A free-standing 2D crystal of Mo1 S3 Se3 W2 (Cm, no. 8) (2-layer stack) was studied in PET-OMat-S+D3(BJ) (machine-learned potential), where its energy of cleavage equals 0.54 J/m2.
A free-standing 2D crystal of Bi2 Ge1 Te4 (R3m, no. 160) (2-layer stack) was studied in rVV10, where its energy of cleavage equals 0.51 J/m2.
Within DFT (LDA), a free-standing 2D crystal of 1T-hafnium disulfide (2-layer stack) is found to have an energy of cleavage of 0.20 J/m2.
A free-standing 2D crystal of Ge1 I1 P1 Yb1 (R3m, no. 160) (1 monolayer) was studied in rev-vdW-DF2, where its energy of cleavage equals 0.38 J/m2.